First-principles data

Within B3LYP-D4/C-PCM, the aqueous cleavage of the In-N bond of In(NH2)2(NH3)-NHIn(NH2)2(NH3) (a cluster model of InN) by OH⁻ (3 further explicit waters, etchant at 1 mol/L, hydrolysis) (remark: this method missed its lab check; the metal has fewer neighbors than in many solids, so may react far more easily than its film; the metal may hold too few waters; ωB97M-V's barriers on metals are below measured ones; forms with a further bridge, which can be much lower, were left out) is found to have a Gibbs energy change at 25 °C on going from the structure at the foot of the ωB97M-V barrier to the one at its top of 45.8 kJ/mol.